First-principles data

We ran r2SCAN on 121Sb Mössbauer spectroscopy of monoclinic Hf2Zr4C3Sb3 [C2/c, No. 15] and found that its site-averaged isomer shift δ_IS (rel. to InSb) is 0.39 mm/s.

When 121Sb Mössbauer spectroscopy of orthorhombic Ca3PdSb2 [Pnma, No. 62] is calculated with r2SCAN+rVV10, the site-averaged isomer shift δ_IS (rel. to InSb) is 1.67 mm/s.

When the 121Sb Mössbauer spectrum of ZnSn4Sb5 [R3m] is calculated with r2SCAN+rVV10, the site-averaged isomer shift δ_IS (rel. to InSb) is -0.99 mm/s.

When the 121Sb Mössbauer spectrum of AlSb2O6 [P321] is calculated with r2SCAN, the site-averaged isomer shift δ_IS (rel. to InSb) is 2.14 mm/s.

We ran r2SCAN on 121Sb Mössbauer spectroscopy of trigonal Ca3Mn2Cu2Sb4 [P-3m1, No. 164] and found that its site-averaged isomer shift δ_IS (rel. to InSb) is 1.87 mm/s.

When the 121Sb Mössbauer spectrum of Ca3NiSb3 [C2/m] is calculated with r2SCAN+rVV10, the site-averaged isomer shift δ_IS (rel. to InSb) is 0.72 mm/s.

We ran r2SCAN on 121Sb Mössbauer spectroscopy of tetragonal Ba2Rh4Sb3As [P-4m2, No. 115] and found that its site-averaged isomer shift δ_IS (rel. to InSb) is 1.16 mm/s.

When the 121Sb Mössbauer spectrum of Ca2Sb3 [Pnna] is calculated with r2SCAN+rVV10, the site-averaged isomer shift δ_IS (rel. to InSb) is -0.96 mm/s.